SiH(CH3)3(ads) → Si(CH3)3(ads) + H(ads) on Ru(0001) at a F precoverage of 11.8 nm⁻² (1.02 nm² surface supercell) was studied in harmonic transition-state theory on rev-vdW-DF2 (remark: this method missed its lab check on clean surfaces' barriers; the barrier may be too high, as the path starts above the reactants' lowest state; any barrier to entering the layer is left out; may be too fast, as any rise to the separated fragments isn't counted), where its log10 of the reaction probability per collision from the gas (300 °C, if the layer doesn't block it) equals -6.3.
Zr on the Al site in Al2SbAs (P-4m2) (alloy with an ordered atomic arrangement) was studied in HSE06 (remark: this method missed its lab check on levels), where its zero phonon line (hole capture at charge 0) equals 0.93 eV, its relaxation energy (hole capture at charge 0) equals 0.15 eV, its mean phonon energy (hole capture at charge 0) equals 28 meV, its lower bound on the Huang Rhys factor (hole capture at charge 0) equals 5.5, its classical barrier to nonradiative capture (hole capture at charge 0) equals 1.00 eV and its emission peak if radiative (hole capture at charge 0) equals 0.78 eV.